Simulation summary

At the ωB97M-V//ωB97X-D3(BJ) level, the gas-phase dissociative ionization e⁻ + TeF → Te⁺ + F + 2 e⁻ (remark: not checked against measurements) shows a thermodynamic threshold (T = 0 K) of 12.49 eV.

At the r²SCAN-D4//ωB97X-D3(BJ) level, gas-phase NH2⁺ formation via e⁻ + GaF(NH2) → GaF + NH2⁺ + 2e⁻ (remark: not checked against measurements) shows a thermodynamic threshold (T = 0 K) of 12.34 eV.

According to CCSD(T)//ωB97X-D3(BJ), the gas-phase dissociative electron attachment e⁻ + SbH2(OMe) → SbH(OMe) + H⁻ (remark: not checked against measurements) has a thermodynamic threshold (T = 0 K) of 2.03 eV.

According to ωB97M-V//ωB97X-D3(BJ), dissociative electron ionisation of an isolated InH3(CO) molecule into InH2(CO)⁺, atomic hydrogen and 2 outgoing electrons (remark: not checked against measurements) has a thermodynamic threshold (T = 0 K) of 9.41 eV.

At the B2GP-PLYP-D3(BJ)//ωB97X-D3(BJ) level, dissociative electron ionisation of an isolated SeO3 molecule into SeO2⁺, atomic oxygen and 2 outgoing electrons (remark: not checked against measurements) shows a thermodynamic threshold (T = 0 K) of 13.75 eV.

At the B2GP-PLYP-D3(BJ)//ωB97X-D3(BJ) level, the gas-phase dissociative electron attachment e⁻ + GaMe2(NCO) → GaMe2 + NCO⁻ (remark: not checked against measurements) shows a thermodynamic threshold (T = 0 K) of 1.24 eV.

At the r²SCAN-D4//ωB97X-D3(BJ) level, the H⁺ + CF3O⁻ ion-pair channel of gas-phase CF3OH under electron impact (parent molecule: trifluoromethanol) (remark: not checked against measurements) shows a thermodynamic threshold (T = 0 K) of 14.06 eV.

At the ωB97M-V//ωB97X-D3(BJ) level, the ionizing collision of an electron with a free CCl2Br molecule producing CClBr + Cl⁺ + 2e (remark: not checked against measurements) shows a thermodynamic threshold (T = 0 K) of 15.89 eV.

At the PBE0-D3(BJ)//ωB97X-D3(BJ) level, dissociative electron ionisation of an isolated TiH2 molecule into TiH⁺, atomic hydrogen and 2 outgoing electrons (remark: not checked against measurements) shows a thermodynamic threshold (T = 0 K) of 9.24 eV.

According to ωB97M-V//ωB97X-D3(BJ), fragmentation of vapor-phase GeCl3(O2CH) on electron capture into a structurally rearranged GeCl2(O2CH)⁻ ion and a neutral chlorine atom (remark: not checked against measurements) has a thermodynamic threshold (T = 0 K) of -0.21 eV.

At the r²SCAN-D4//ωB97X-D3(BJ) level, the gas-phase dissociative electron attachment e⁻ + SF4Br → SF3Br + F⁻ (remark: not checked against measurements; a species has a lower, rearranged form; the neutral has a lower form) shows a thermodynamic threshold (T = 0 K) of -1.48 eV.

According to PBE0-D3(BJ)//ωB97X-D3(BJ), the reaction BH2(PH3)(g) + e⁻ → BH2⁻(g) + PH3⁺(g) + e⁻ (remark: not checked against measurements; a ground state's spin is unsure) has a thermodynamic threshold (T = 0 K) of 11.03 eV.

At the CCSD(T)//ωB97X-D3(BJ) level, the gas-phase dissociative electron attachment e⁻ + CHF2I → CHFI⁻ + F (remark: not checked against measurements) shows a thermodynamic threshold (T = 0 K) of 3.36 eV.

At the ωB97M-V//ωB97X-D3(BJ) level, the gas-phase dissociative electron attachment e⁻ + Te(OH)2 → Te(OH)⁻ + OH (remark: not checked against measurements) shows a thermodynamic threshold (T = 0 K) of 1.04 eV.

According to ωB97M-V//ωB97X-D3(BJ), OH⁻ formation from gaseous BH(OH)2 by electron-induced ion-pair dissociation, leaving BH(OH)⁺ (remark: not checked against measurements) has a thermodynamic threshold (T = 0 K) of 11.52 eV.

At the PBE0-D3(BJ)//ωB97X-D3(BJ) level, the gas-phase dissociative electron attachment e⁻ + Mo(NtBu)H → Mo(NtBu)⁻ + H (remark: not checked against measurements) shows a thermodynamic threshold (T = 0 K) of 2.32 eV.